{"compound": "a Si dangling bond (backed by two Si and one O) near the interface of Al2O3 on Si(001)", "system": "0.6 Å into the Si from interface 1, the upper (001) face of Si against Al2O3, total charge 0, reaction: among the atoms of Si-H + HCl, a step that breaks Si-H and O-H and forms Si-Cl, Al-O and H-H", "method": "HISS", "remark": "one path at one site in one model; a more direct path may be much lower; the products have a lower arrangement; not checked against measurements", "reverse barrier [eV]": 0.72}
{"compound": "a shorted capacitor of wurtzite Al0.67Sc0.33N (0001) between Ti-ended TiN(111) electrodes", "system": "8 cation planes thick, ordered alloy with zigzag chains of the rarer cation, rock-salt TiN strained to fit the film, single domain, with Y in place of all the outermost cations at its top interface, polarized away from the top interface", "method": "PBEsol on r2SCAN+rVV10 geometries", "remark": "the same calculation in HSE06 missed its lab check; the electrode is strained by up to 5.6%; carriers spilled into the film in r2SCAN+rVV10, so barriers and fields reflect a pinned band edge, not the interface", "electron barrier (interface that the polarization points away from) [eV]": -0.71, "electron barrier (interface that the polarization points toward) [eV]": 1.65, "hole barrier (interface that the polarization points away from) [eV]": 3.75, "hole barrier (interface that the polarization points toward) [eV]": 1.39}
{"compound": "a-InGaO (In:Ga = 3:1)", "system": "In atom (with a share of the trapped electrons; neighbours O at 2.15, 2.23 and 2.44 Å; H at 1.99 Å; nearest metal In at 2.95 Å; 1.55 Å from the defect) at an O vacancy with one H 2.6 Å away (charge -1; as H on metal; the missing O was bonded to 3 In; the metals nearest to the vacant site are In at 1.6 Å, In at 2.2 Å, In at 2.5 Å, In at 2.8 Å and Ga at 3.0 Å)", "method": "r2SCAN", "remark": "a learned potential made the glass; it may ionize in a larger cell; metals trap two of the electrons, and in HSE06 such forms are almost never as stable as charge +1", "gain of s electrons in the atom's sphere (relative to the same atom without the defect)": 0.18}
{"compound": "wurtzite AlN", "space_group": "P63mc, hexagonal", "system": "boron incorporated on the aluminum sublattice adjacent to sulfur incorporated on the nitrogen sublattice, charge 0, spin 1/2, about Cs symmetry, nucleus: Al with 4 N at 1.87 to 1.93 Å, 3.09 Å from the atom with the most spin, mean of 2 alike", "method": "PBEsol on HSE06 geometries", "remark": "this charge is never the stable one; the sign means little, as η is near 1", "quadrupole coupling eQVzz/h of ²⁷Al [MHz]": 1.78}
{"compound": "4H-CSi", "system": "silicon antisite on the carbon site adjacent to a nitrogen interstitial defect, 4H polytype, charge +1, C1 symmetry, local vibrational mode: the highest of 5", "method": "RPBE at r2SCAN's lattice", "harmonic wavenumber [cm-1]": 1066}
{"compound": "MoO2F2* → MoOF2* + O* on Mo(110) already carrying 10.7 × 10¹⁴ F adatoms/cm²", "system": "1.12 nm² cell", "method": "harmonic transition-state theory on rev-vdW-DF2", "remark": "this method missed its lab check on clean surfaces' barriers; the layer rearranges into a higher form than its reference, and a lower one may exist; the layer has a lower arrangement that the search missed; only an estimate, as no saddle converged; may be too fast, as any rise to the separated fragments isn't counted", "log10 of the forward rate constant in s⁻¹ (200 °C)": 10.0, "log10 of the forward rate constant in s⁻¹ (300 °C)": 10.5, "log10 of the forward rate constant in s⁻¹ (400 °C)": 10.8}
{"compound": "amorphous mixed oxide of indium, gallium and zinc in the atomic proportions 1:3:6", "system": "O atom (neighbours Zn at 1.96 Å (which has 3 O), Zn at 2.05 Å (4 O), In at 2.19 Å (5 O), In at 2.26 Å (5 O); 2.94 Å from the defect) at an O vacancy holding one H (charge 0; as H on metal; the missing O was bonded to 1 Ga and 3 Zn; nearest metals Zn at 1.5 Å, Zn at 1.9 Å, Zn at 2.3 Å, Ga at 2.5 Å and In at 3.6 Å)", "method": "HSE06 on r2SCAN geometries", "remark": "not checked against measurements; a learned potential made the glass; it may ionize in a larger cell; this form is never the stable one in HSE06", "isotropic ¹⁷O hyperfine coupling [MHz]": -45.4, "principal ¹⁷O hyperfine value (smallest in size) [MHz]": -37.4, "principal ¹⁷O hyperfine value (middle in size) [MHz]": -37.8, "principal ¹⁷O hyperfine value (largest in size) [MHz]": -61.0}
{"compound": "clean RuAl(110)", "system": "N atom (in C8H24N4Ta; bonded to 2 C and Ta; N-C 1.45 Å, N-Ta 2.04 Å) of reacted Ta(NMe2)5 (split into C8H24N4Ta (on Al and Ru), C2H5N (on Al and Ru) and H (on Ru)), coverage 1.00 per nm²", "method": "r2SCAN ΔSCF on r2SCAN+rVV10 geometries", "remark": "not checked against measurements; other products may be lower", "initial-state part of the N 1s shift (relative to N bonded to 2 C and Ta in gaseous Ta(NMe2)5, a mean over 5 such atoms, after adding the adsorbate-free surface's work function) [eV]": 1.76}
{"compound": "bare monoclinic ZrO2(-111)", "system": "reaction Zr* + 4 Htfac(g) → Zr vacancy holding 4 H + Zr(tfac)4(g) (tfac = trifluoroacetylacetonate) at a top Zr atom (originally bonded to 6 O), 1.33 nm² cell", "method": "ωB97M-V//r2SCAN+rVV10", "remark": "r2SCAN+rVV10 missed its lab check on which materials etch", "overall reaction energy per atom removed [eV]": -2.90}
{"compound": "amorphous In-Ga oxide (In:Ga = 1:2)", "system": "Ga atom (bonded to 5 O; to 6 O without the defect; 3.94 Å from the defect) at an O vacancy (charge +2; the missing O was bonded to 1 In and 2 Ga; nearest metals Ga at 2.1 Å, Ga at 2.2 Å, In at 2.9 Å, In at 3.3 Å and Ga at 3.4 Å)", "method": "HSE06 on r2SCAN geometries", "remark": "such values missed their lab check; a learned potential made the glass", "quadrupole coupling C_Q of ⁷¹Ga [MHz]": -18.7}
{"compound": "a-InZnO (In:Zn = 1:1)", "system": "Zn atom (bonded to 4 O; 3.10 Å from the defect) at interstitial H (charge -1; as H on metal; nearest metals In at 1.8 Å, Zn at 2.6 Å, In at 3.1 Å, Zn at 3.1 Å and Zn at 3.1 Å)", "method": "r2SCAN", "remark": "not checked against measurements; a learned potential made the glass; usually not the lowest form at this charge; without the cell's charged background, about 0.2 eV higher per unit of positive charge; with the core hole its sign may differ", "initial-state Zn 1s binding-energy shift (relative to its element's mean in the defect-free film) [eV]": -0.25, "initial-state Zn 1s binding-energy shift (relative to the same atom without the defect) [eV]": -0.01}
{"compound": "perovskite SrTiO3 with 2 Na for Sr and 2 Nb for Ti in 8 formula units", "system": "one quasi-random cell, stress-free, space group P1, pseudocubic axes a ≤ b ≤ c, single domain at 0 K and fixed strain", "method": "PBEsol", "remark": "the same calculation in r2SCAN+rVV10 missed its lab check; functionals give different space groups; seems to include a switch that may be irreversible; the cell is polar, so this may be a frozen ferroelectric's response; omits the quantum motion that keeps real SrTiO3 non-polar", "permittivity between fields of ±1 MV/cm (along a)": 240, "polarization induced by 1 MV/cm (along a, in the stiffer sense) [μC/cm²]": 11.96, "energy density stored at 1 MV/cm (along a, in the stiffer sense) [J/cm³]": 4.88, "polarization induced by 1 MV/cm (along a, in the softer sense) [μC/cm²]": 30.43, "energy density stored at 1 MV/cm (along a, in the softer sense) [J/cm³]": 9.55}
{"compound": "RhAl", "space_group": "Pm-3m", "system": "randomly placed Si atoms on Al sites, 6.1 per 100 lattice sites, or 12% of the Al sites", "method": "PBEsol", "typical distance from Si to the nearest Si [Å]": 3.42, "typical distance from Si to the nearest Al [Å]": 2.96, "typical distance from Si to the nearest Rh [Å]": 2.50, "typical distance from Al to the nearest Al [Å]": 2.95, "typical distance from Al to the nearest Rh [Å]": 2.56, "typical distance from Rh to the nearest Rh [Å]": 2.93}
{"compound": "elementary step CCHCHC* + * → CHCHC* + C* on Pt(111)", "method": "optB88-vdW//rev-vdW-DF2", "remark": "the same calculation in rev-vdW-DF2 missed its lab check", "activation barrier from the adsorbed reactant [eV]": 1.83}
{"compound": "adsorbed Pt monomer on Au(111) stretched biaxially by 3%", "method": "r2SCAN+rVV10", "remark": "not checked against measurements", "hopping diffusion barrier in the easiest direction [eV]": 0.227, "barrier for exchange with a surface atom [eV]": 0.536}
{"compound": "amorphous mixed oxide of indium, gallium and zinc in the atomic proportions 10:1:1", "system": "In atom (bonded to 6 O; 3.79 Å from the defect) at an O vacancy holding two H (charge 0; as two H on metals; the missing O was bonded to 3 In and 1 Ga; nearest metals Ga at 1.8 Å, In at 2.3 Å, In at 2.4 Å, In at 2.5 Å and In at 3.6 Å)", "method": "HSE06 on r2SCAN geometries", "remark": "such values missed their lab check, which had only other elements; a learned potential made the glass; includes a lasting rearrangement of the glass", "quadrupole coupling C_Q of ¹¹⁵In [MHz]": 245}